Computed values

With r2SCAN + spin-orbit coupling + a Boltzmann size-effect model, we obtain for fluorite-type AuIn2 (monocrystalline, zero surface specularity, mean over crystallographic orientations) (remark: not checked against measurements; its bulk resistivity comes from a calculation that missed its lab check) a 295 K resistivity of a square nanowire, 5 nm × 5 nm cross-section of 31.3 μΩ-cm, a 295 K resistivity of a square nanowire, 10 nm × 10 nm cross-section of 19.9 μΩ-cm, a 295 K resistivity of a square nanowire, 20 nm × 20 nm cross-section of 14.1 μΩ-cm and a 295 K resistivity of a square nanowire, 50 nm × 50 nm cross-section of 10.6 μΩ-cm.

Calculations on the N_i–N_i defect pair in Ir (space group No. 225) (108-atom host supercell) with RPBE on rescaled r2SCAN geometries (remark: not checked against measurements; the interaction reaches far, so further shells and periodic images may matter) yield a binding energy E_b in the most energetically favorable arrangement identified (positive values indicate attraction) of 0.308 eV.

With r2SCAN+rVV10, we obtain for an adatom of H on free-standing monolayer 1T-SnS2 (remark: not checked against measurements) a formation enthalpy of the neutral defect with respect to H2(g) of 0.88 eV.

Calculations on the reaction O-H* + HfI4 → O-HfI3* + HI at a full inhibitor layer of acetic acid (bound by AcOH + OH* → C2H3O2* + H2O; 3.4 per nm²), less one molecule per cell, on amorphous SiO2 with 4.1 OH/nm² (A = 1.45 nm², P = 10 Pa) with transition-state theory on r2SCAN+rVV10 (remark: not checked against measurements; an unconfirmed saddle; one patch of a glass that a learned potential made; the separated products may be too high; the slab has a lower form; with estimated vibrations) yield a log10(r_net / s⁻¹) per site at 150 °C, competing reactions neglected of 4.0, a log10(r_net / s⁻¹) per site at 250 °C, competing reactions neglected of 3.9 and a log10(r_net / s⁻¹) per site at 350 °C, competing reactions neglected of 3.9.

With transition-state theory on optB88-vdW//r2SCAN+rVV10, we obtain for bis(ethylcyclopentadienyl)ruthenium adsorbed on a full inhibitor layer of thiophene (bound by thiophene → C4H4S*; 2.5 per nm²), less one molecule per cell, on clean ruthenium (0001) surface (A = 1.57 nm², P = 10 Pa) (remark: not checked against measurements; with estimated vibrations) a log10 of the equilibrium fractional coverage of the molecular (non-dissociated) precursor state at 250 °C, ignoring its reactions of -2.8.

With r2SCAN+rVV10, we obtain for wurtzite ZnO with Ca on 16.7% of the cation sites (stress-free, one quasi-random Zn40Ca8O48 cell) a density of 5.154 g/cm3, an effective polar phonon frequency perpendicular to c of 401 cm⁻¹ and an effective polar optical phonon frequency parallel to the c axis of 353 cm⁻¹.

Calculations on the point defect Zr_Au in Au (space group No. 225) with r2SCAN + defect scattering theory yield a residual resistivity per atomic percent in the dilute limit of 11.6 μΩ cm per at.%.

Calculations on an O atom (bonded to 2 In and 2 Ga; 3.39 Å from the defect) at an O vacancy holding one H (charge +1; as H on metal; the missing O was bonded to 1 In and 2 Ga; nearest metals Ga at 2.1 Å, In at 2.3 Å, Ga at 2.7 Å, Ga at 3.3 Å and In at 3.5 Å) in indium gallium oxide (amorphous, 3 In per 1 Ga) with r²SCAN (remark: not checked against measurements; a learned potential made the glass; without the cell's charged background, about 0.2 eV higher per unit of positive charge; with the core hole its sign may differ) yield an O 1s binding energy shift without final-state effects, relative to the O average in the defect-free film of 0.81 eV and an initial-state O 1s core-level binding energy shift relative to the same atom in the defect-free structure of 0.15 eV.

Calculations on the gas-phase dissociative ionization e⁻ + AsH2(NEtMe) → AsH(NEtMe)⁺ + H + 2 e⁻ with r2SCAN-D4//ωB97X-D3(BJ) (remark: not checked against measurements) yield a thermochemical threshold at 0 K of 9.41 eV.

Calculations on the Zn_Si–Ga_Si complex in c-Si (charge 0, spin 1/2, about Cs symmetry, nucleus: Si with 4 Si at 2.35 to 2.36 Å, 3.8 Å from the atom with the most spin, mean of 2 alike) with PBEsol on HSE06 geometries (remark: probably depends on the cell's size; the isotropic part lacks core polarization) yield an A_iso(²⁹Si) of -5.34 MHz and an anisotropic ²⁹Si hyperfine constant b (A∥ = a + 2b) of -2.97 MHz.

Calculations on gaseous MnCp(OH) (name: (cyclopentadienyl)(hydroxo)manganese) with ωB97M-V//ωB97X-D3(BJ) (remark: spin-contaminated) yield an energy of the optimised cation relative to the vertically ionised molecule of -0.27 eV.

Calculations on the gas-phase dissociative ionization e⁻ + SiMeCl2 → SiMeCl⁺ + Cl + 2 e⁻ with PBE0-D3(BJ)//ωB97X-D3(BJ) (remark: not checked against measurements) yield a thermochemical threshold at 0 K of 11.93 eV.